Computed values

HSE predicts that CdSiF6 (space group R-3) (+2% biaxial strain in the (10-10) plane) has a computed smallest valence-to-conduction band gap at the same k-point of 7.496 eV, an E(ε) − E(0) of 1.954 meV per atom and a mean in-plane stress (negative in compression) of 1.128 GPa. GGA-PBEsol predicts that sodium lutetium telluride (NaLuTe2) (space group P-3m1) has an effective mass of electrons of 0.56 m₀. HSE predicts that the Ca-Mg-Pd compound Ca2Mg3Pd2 (space group C2/m) has a lowest optical-branch frequency at the BZ center (negative for an imaginary mode) of 74.45 cm⁻¹. PBEsol+DMFT gives ordered Zr0.25Ti0.75Te2 (space group R-3m) (-1.5% uniaxial deformation along [1-100]) a largest long-lived d-shell local moment in the paramagnetic state of 0.126 μ_B, a largest equal-time local magnetic moment of any d shell of 1.538 μ_B and a quasiparticle mass enhancement of 1.128. GGA-PBEsol predicts that ZrGe5Ta2C2 (space group I4/mmm) has a formation enthalpy of 0.73 eV per atom. MEAM (force field) predicts that MoPt2-type VPt2 (-0.75% (010) biaxial strain) has a lowest optical-branch frequency at the BZ center (negative for an imaginary mode) of 111.4 cm⁻¹. TM predicts that CsKAg2O4 (space group C2) has a volume per atom of 22.1 Å³ per atom. AM05 gives the W-Pd compound WPd2 (space group Immm) (+3% (001) biaxial strain, out-of-plane dimension fixed) a near-Fermi-level density of states (DOS, window half-width ≈ 0.2 eV) of 0.602 states/eV per atom, a Fermi-surface average of vF of 4.866 10⁵ m/s, an E(ε) − E(0) of 48.15 meV per atom and a mean in-plane stress (negative in compression) of 16.58 GPa. r2SCAN+D3(BJ) predicts that Zr2PbGeS6Se2 (space group Cm) (+1% (100) biaxial strain) has a volume per atom of 23.9 Å³ per atom. LDA predicts that iron rhodium cobalt silicide (FeRhCoSi) (space group F-43m) (+2% uniaxial deformation along [001]) has a near-Fermi-level density of states (DOS, window half-width ≈ 0.2 eV) of 1.449 states/eV per atom, a Fermi-surface average of vF of 1.940 10⁵ m/s, a spin polarization ratio near the Fermi energy of -66.80 % and a maximum site-projected spin moment of 2.737 μ_B. HSE predicts that tantalum niobium cobalt germanide (Ta3NbCo4Ge4) (space group P-43m) has a cell parameter a of 5.644 angstrom, a ρ of 10.73 g cm⁻³, a nearest-neighbor distance averaged over all atoms of 2.443 angstrom, a smallest first-neighbour distance of tantalum of 2.444 angstrom and a largest Ta–ligand distance in the first coordination shell of 2.444 angstrom. GGA-PBEsol predicts that the Re-Fe-Sn compound Re2FeSn3 (space group Cmmm) has a volume per atom of 19.2 Å³ per atom. r²SCAN predicts that Mg3Zn3GeO8 (space group C2/m) has a static relative permittivity of 12.2. r²SCAN gives yttrium oxide (Y3O) (space group P6322) a basal-plane ρe-ph at 300 K of 175.4 uOhm cm, a c-axis resistivity due to electron-phonon scattering at 300 K of 52.23 uOhm cm, a λ of 0.672 and an electron mean free path at 300 K of 1.685 nm. HSE gives magnesium lanthanum hafnium oxide (MgLa2HfO6) (space group R-3) a volume per atom of 13.0 Å³ per atom. r2SCAN+SOC gives Cu2ZnAsS4 (space group I-42m) (remark: doubtful: it includes the strain energy of another functional's geometry) a formation enthalpy of -0.38 eV per atom. GGA-PBEsol gives Zr4CN3 (space group I4/mmm) (remark: without LO-TO splitting) a maximum zone-center phonon frequency (no LO-TO splitting) of 575 cm⁻¹. LDA gives Ag4Al4S5O3 (space group P1) a volume per atom of 17.0 Å³ per atom. r²SCAN gives MgIn2SnS4 (space group I-42m) a mh* (harmonic average over directions) of 0.530 m₀. PET-OMat-S (machine-learned potential) gives calcium silver rhodium hydride (CaAgRhH6) (space group F-43m) (-1.5% uniaxial deformation along [001]) a volume per atom of 9.6 Å³ per atom. PET-MAD-S 1.6 (machine-learned potential) gives the Ta-Mo compound Ta5Mo (space group P2/m) a volume per atom of 17.7 Å³ per atom. GGA-PBEsol gives MgGa2SiN4 (space group I-42m) (+3% (001) biaxial strain) a computed VBM–CBM gap of 2.53 eV. PET-MAD-S 1.6+D3(BJ) (machine-learned potential) gives Mg2Cd3S3Se2 (space group R3m) (+3% (0001) biaxial strain) (remark: without LO-TO splitting) a maximum zone-center phonon frequency (no LO-TO splitting) of 367 cm⁻¹. Measurements on unstrained GaSe (γ, R3m) find a highest zone-centre phonon of 307.4 cm⁻¹ (single crystal, 298 K, A1 mode, Raman scattering). BEEF-vdW gives gamma-GaSe (space group R3m) (under uniaxial strain of +1.6% in the [11-20] direction, other dimensions fixed) (remark: doubtful: the differences between the cells may be largely numerical noise or rounding; without LO-TO splitting) a maximum zone-center phonon frequency (no LO-TO splitting) of 284 cm⁻¹.